formula; symmetry; theory; E − E(Pna21) [meV per atom]
trigonal ordered Mg0.5Zn0.5O; P3m1; LDA; 1.00